InLiMg<sub>2</sub>Te<sub>4</sub> [I-42m] by r2SCAN+rVV10 -> lattice thermal conductivity along a at 300 K by the Boltzmann equation in r2SCAN 5.50 W/(m K), lattice thermal conductivity along b at 300 K by the Boltzmann equation in r2SCAN 5.50 W/(m K), lattice thermal conductivity along c at 300 K by the Boltzmann equation in r2SCAN 6.63 W/(m K), free path beyond which half of the heat is carried at 300 K by the Boltzmann equation in r2SCAN 161.7 nm, mean lattice thermal conductivity with one isotope of each element at 300 K by the Boltzmann equation in r2SCAN 6.00 W/(m K), share of the heat-carrying phonons' scattering that is by four-phonon collisions at 300 K by the Boltzmann equation in r2SCAN 20.2 %
wadeite-type O<sub>9</sub>Rb<sub>2</sub>Si<sub>3</sub>Ti by DFT (r2SCAN) -> lattice thermal conductivity along a at 300 K by the Boltzmann equation in r2SCAN 2.37 W/(m K), lattice thermal conductivity along b at 300 K by the Boltzmann equation in r2SCAN 2.37 W/(m K), lattice thermal conductivity along c at 300 K by the Boltzmann equation in r2SCAN 3.33 W/(m K), free path beyond which half of the heat is carried at 300 K by the Boltzmann equation in r2SCAN 14.3 nm, mean lattice thermal conductivity with one isotope of each element at 300 K by the Boltzmann equation in r2SCAN 2.71 W/(m K), share of the heat-carrying phonons' scattering that is by four-phonon collisions at 300 K by the Boltzmann equation in r2SCAN 12.8 %
MgZnSnO4 [Imma] by DFT (r2SCAN) -> lattice thermal conductivity along a at 300 K by the Boltzmann equation in r2SCAN 18.70 W/(m K), lattice thermal conductivity along b at 300 K by the Boltzmann equation in r2SCAN 24.04 W/(m K), lattice thermal conductivity along c at 300 K by the Boltzmann equation in r2SCAN 17.37 W/(m K), free path beyond which half of the heat is carried at 300 K by the Boltzmann equation in r2SCAN 137.1 nm, mean lattice thermal conductivity with one isotope of each element at 300 K by the Boltzmann equation in r2SCAN 20.68 W/(m K), share of the heat-carrying phonons' scattering that is by four-phonon collisions at 300 K by the Boltzmann equation in r2SCAN 3.8 %
Cs2LiAl3F12 [R-3m] by DFT (r2SCAN) -> lattice thermal conductivity along a at 300 K by the Boltzmann equation in r2SCAN 2.39 W/(m K), lattice thermal conductivity along b at 300 K by the Boltzmann equation in r2SCAN 2.39 W/(m K), lattice thermal conductivity along c at 300 K by the Boltzmann equation in r2SCAN 1.00 W/(m K), free path beyond which half of the heat is carried at 300 K by the Boltzmann equation in r2SCAN 2.6 nm, mean lattice thermal conductivity with one isotope of each element at 300 K by the Boltzmann equation in r2SCAN 1.93 W/(m K), share of the heat-carrying phonons' scattering that is by four-phonon collisions at 300 K by the Boltzmann equation in r2SCAN 17.2 %
Al<sub>4</sub>As<sub>4</sub>SeZn [R3m] by DFT (r2SCAN) -> lattice thermal conductivity along a at 300 K by the Boltzmann equation in r2SCAN 27.74 W/(m K), lattice thermal conductivity along b at 300 K by the Boltzmann equation in r2SCAN 27.74 W/(m K), lattice thermal conductivity along c at 300 K by the Boltzmann equation in r2SCAN 14.81 W/(m K), free path beyond which half of the heat is carried at 300 K by the Boltzmann equation in r2SCAN 113.6 nm, mean lattice thermal conductivity with one isotope of each element at 300 K by the Boltzmann equation in r2SCAN 23.88 W/(m K), share of the heat-carrying phonons' scattering that is by four-phonon collisions at 300 K by the Boltzmann equation in r2SCAN 12.1 %
AgInMg<sub>2</sub>Se<sub>4</sub> [Cm] by DFT (r2SCAN) -> lattice thermal conductivity along a at 300 K by the Boltzmann equation in r2SCAN 0.95 W/(m K), lattice thermal conductivity along b at 300 K by the Boltzmann equation in r2SCAN 1.69 W/(m K), lattice thermal conductivity along c at 300 K by the Boltzmann equation in r2SCAN 1.18 W/(m K), free path beyond which half of the heat is carried at 300 K by the Boltzmann equation in r2SCAN 8.0 nm, mean lattice thermal conductivity with one isotope of each element at 300 K by the Boltzmann equation in r2SCAN 1.29 W/(m K), share of the heat-carrying phonons' scattering that is by four-phonon collisions at 300 K by the Boltzmann equation in r2SCAN 31.8 %
Ca3Ga2P4 [C2/c] by r2SCAN+rVV10 -> lattice thermal conductivity along a at 300 K by the Boltzmann equation in r2SCAN 2.68 W/(m K), lattice thermal conductivity along b at 300 K by the Boltzmann equation in r2SCAN 2.67 W/(m K), lattice thermal conductivity along c at 300 K by the Boltzmann equation in r2SCAN 2.25 W/(m K), free path beyond which half of the heat is carried at 300 K by the Boltzmann equation in r2SCAN 37.8 nm, mean lattice thermal conductivity with one isotope of each element at 300 K by the Boltzmann equation in r2SCAN 2.54 W/(m K), share of the heat-carrying phonons' scattering that is by four-phonon collisions at 300 K by the Boltzmann equation in r2SCAN 11.0 %
BrCdS<sub>2</sub>Sb [C2/m] by r2SCAN+rVV10 -> lattice thermal conductivity along a at 300 K by the Boltzmann equation in r2SCAN 0.75 W/(m K), lattice thermal conductivity along b at 300 K by the Boltzmann equation in r2SCAN 1.65 W/(m K), lattice thermal conductivity along c at 300 K by the Boltzmann equation in r2SCAN 0.70 W/(m K), free path beyond which half of the heat is carried at 300 K by the Boltzmann equation in r2SCAN 8.0 nm, mean lattice thermal conductivity with one isotope of each element at 300 K by the Boltzmann equation in r2SCAN 1.04 W/(m K), share of the heat-carrying phonons' scattering that is by four-phonon collisions at 300 K by the Boltzmann equation in r2SCAN 15.3 %